Calculated properties

We ran PET-OMat-S (machine-learned potential) on orthorhombic Ga4AlB3P8 [Pmm2] and found that its Voigt–Reuss–Hill shear modulus is 63.71 GPa, its modulus of elasticity (Hill average) is 157.5 GPa, its Poisson's ratio (Voigt–Reuss–Hill average) is 0.236, its Vickers hardness H_V from an empirical formula is 9.620 GPa, its polycrystalline longitudinal sound velocity is 7.207 km s⁻¹ and its polycrystalline shear wave velocity is 4.236 km s⁻¹.
We ran MACE-MPA-0 (machine-learned potential) on tetragonal CoPd2Ni9 intermetallic [P4/mmm] and found that its Voigt–Reuss–Hill shear modulus is 92.96 GPa, its modulus of elasticity (Hill average) is 241.9 GPa, its C11 is 282.4 GPa, its C12 is 160.8 GPa, its C13 is 164.7 GPa and its C33 is 280.5 GPa.